DFT results

With r2SCAN on r2SCAN+rVV10 geometries, we obtain for C_N at the 180° (10-10) domain wall in wurtzite AlN (zigzag IDB*, +2% biaxial strain perpendicular to c, q = -1, 93 Å² of wall per defect, moving wall constrained to stay flat) (remark: not checked against measurements) a barrier for the same area of wall without the defect of 2.541 eV.
Calculations on an isolated Mg⁰–Zr⁰ atom pair (energies in the center-of-mass system, collision at zero impact parameter, lowest state found) with scalar-relativistic LDA (remark: not checked against measurements) yield a distance of closest approach (at 1000 eV) of 0.4966 Å and a distance of closest approach (at 3000 eV) of 0.3248 Å.
With scalar-relativistic r2SCAN, we obtain for an isolated Rh⁰–Xe⁰ atom pair (lowest electronic state identified) an energy of the next electron configuration found above the lowest (1.3 Å apart) of 0.09 eV, an energy of the next electron configuration found above the lowest (1.4 Å apart) of 0.89 eV, an energy of the next electron configuration found above the lowest (1.6 Å apart) of 0.72 eV, an energy of the next electron configuration found above the lowest (2 Å apart) of 0.34 eV, an energy of the next electron configuration found above the lowest (2.2 Å apart) of 0.41 eV and an energy of the next electron configuration found above the lowest (2.4 Å apart) of 0.35 eV.
Calculations on CH2CHCHCH2O* → CH2CHCHCH2* + O* on Ru(10-15) with r2SCAN+rVV10//rev-vdW-DF2 (remark: the same calculation in rev-vdW-DF2 missed its lab check) yield an activation barrier from the adsorbed reactant of 0.91 eV.
Calculations on the gas-phase reaction Ru(allyl)2(CO)2 + NH3 → Ru(allyl)(NH2)(CO)2 + propene with transition-state theory on PBE0-D3(BJ) (remark: not checked against measurements; the saddle lies below the separated products; the barrier from the reactants' complex may be much higher) yield a log10 of the rate per molecule in s⁻¹ under 100 Pa of the co-reactant (200 °C) of -4.8, a log10 of the rate per molecule in s⁻¹ under 100 Pa of the co-reactant (300 °C) of -3.5 and a log10 of the rate per molecule in s⁻¹ under 100 Pa of the co-reactant (400 °C) of -2.7.
With binary-encounter-Bethe (BEB) theory on Hartree-Fock orbitals with an ωB97M-V threshold, we obtain for gaseous WO2(OMe)2 (name: dimethoxodioxotungsten) (remark: not checked against measurements; Hartree-Fock's electronic state may differ from DFT's) an electron-impact ionization rate coefficient (Maxwellian electrons, kT = 2 eV) of 1.2e-16 m³/s, an electron-impact ionization rate coefficient (Maxwellian electrons, kT = 3 eV) of 1.3e-15 m³/s, an electron-impact ionization rate coefficient (Maxwellian electrons, kT = 5 eV) of 1.1e-14 m³/s and an electron-impact ionization rate coefficient (Maxwellian electrons, kT = 10 eV) of 7.5e-14 m³/s.
Calculations on an O atom (bonded to 2 Ga and 1 Zn at 1.83 to 1.93 Å) in amorphous Ga-Zn-O with Ga:Zn = 1:1 (quenched sample no. 1, free of defects) with LAK on r2SCAN geometries (remark: such values missed their lab check; a learned potential made the glass) yield a quadrupole coupling C_Q of ¹⁷O of 4.87 MHz.
With r2SCAN+rVV10, we obtain for a single Ge adatom on graphene (remark: not checked against measurements) an adsorption energy from the free atom (negative if bound) of -0.499 eV.